{"compound": "Ga2PAs", "space_group": "Pmn2_1, #31", "system": "-2% biaxial strain in the (001) plane", "method": "mBJ", "remark": "doubtful: the k-points may have missed a band edge, or a crossing of bands", "electron effective mass m* [m_e]": 0.58}
{"compound": "Al2AsSbO8", "space_group": "P222, #16", "method": "PBE+D3", "electron effective mass m* [m_e]": 0.50}
{"compound": "magnesium oxide", "space_group": "P4_2/mnm, #136", "system": "+2% uniaxial strain along [001]", "method": "DFT (PBE)", "electron effective mass m* [m_e]": 0.35}
{"compound": "AlIn3Sc2N6", "space_group": "Cm, #8", "system": "-3.6% biaxial strain in the (001) plane", "method": "DFT (PBE)", "electron effective mass m* [m_e]": 0.19}
{"compound": "BaGeF4", "space_group": "P4/nmm, #129", "method": "r²SCAN+rVV10", "electron effective mass m* [m_e]": 0.68}
{"compound": "HfZr2TiO8", "space_group": "P-42m", "method": "DFT (PBEsol)", "remark": "doubtful", "electron effective mass m* [m_e]": 2.48}
{"compound": "Bi2Mg2Sr", "space_group": "P-3m1, #164", "method": "DFT (PBE)", "electron effective mass m* [m_e]": 0.03}
{"compound": "Ta2Zn4O9", "space_group": "P-3c1, #165", "method": "DFT-LDA", "electron effective mass m* [m_e]": 0.51}
{"compound": "GaZnS2Cl", "space_group": "P2/m, #10", "method": "DFT (PBE)", "electron effective mass m* [m_e]": 0.19}
{"compound": "Pb8S2Se5Te", "space_group": "Pm, #6", "method": "rev-vdW-DF2", "remark": "doubtful: the gap is so narrow that the bands may be inverted", "electron effective mass m* [m_e]": 0.13}
{"compound": "scheelite strontium tungstate", "space_group": "I4_1/a, #88", "system": "-4.5% biaxial strain in the (001) plane, other dimensions held", "method": "r2SCAN meta-GGA", "remark": "doubtful", "electron effective mass m* [m_e]": 3.37}
{"compound": "HfSiO4", "space_group": "P21/m", "method": "DFT (PBE)", "remark": "doubtful", "electron effective mass m* [m_e]": 1.50}
{"compound": "GeBi2Sb2Te7", "space_group": "P-3m1, #164", "method": "rev-vdW-DF2", "remark": "doubtful: the gap is so narrow that the bands may be inverted", "electron effective mass m* [m_e]": 0.10}
{"compound": "TiZr3O8", "space_group": "Amm2, #38", "system": "-1.5% uniaxial strain along [100]", "method": "optB88-vdW", "electron effective mass m* [m_e]": 2.40}
{"compound": "Al5P3As2", "space_group": "I-4m2", "method": "mBJ", "remark": "doubtful", "electron effective mass m* [m_e]": 0.38}
{"compound": "WSnO5", "space_group": "Pmc2_1, #26", "method": "revTPSS", "electron effective mass m* [m_e]": 1.30}
{"compound": "ZrHf3Se8", "system": "2D slab, +6% uniaxial strain along a shortest lattice vector", "method": "r2SCAN meta-GGA", "electron effective mass m* [m_e]": 0.38}
{"compound": "zinc aluminum selenide", "space_group": "I-4, #82", "system": "-3% uniaxial strain along [001], other dimensions held", "method": "DFT (PBE)", "electron effective mass m* [m_e]": 0.19}
{"compound": "Sb2AsPO10", "space_group": "C2", "system": "-2.25% uniaxial strain along [001]", "method": "DFT (PBE)", "electron effective mass m* [m_e]": 0.54}
{"compound": "magnesium metagermanate", "space_group": "C2/m, #12", "system": "+3% biaxial strain in the (001) plane, other dimensions held", "method": "DFT (PBEsol)", "electron effective mass m* [m_e]": 0.29}
{"compound": "lead hafnate", "space_group": "Cm, #8", "method": "DFT-LDA", "electron effective mass m* [m_e]": 1.39}
{"compound": "CdHgZr2S6", "space_group": "R32", "system": "-1.6% biaxial strain in the (0001) plane", "method": "DFT-LDA", "electron effective mass m* [m_e]": 0.38}
{"compound": "YKS2", "space_group": "R-3m, #166", "system": "+1% uniaxial strain along [11-20]", "method": "LAK", "remark": "doubtful", "electron effective mass m* [m_e]": 0.59}
{"compound": "LuScO3", "space_group": "R32, #155", "method": "DFT (PBEsol)", "remark": "doubtful", "electron effective mass m* [m_e]": 2.78}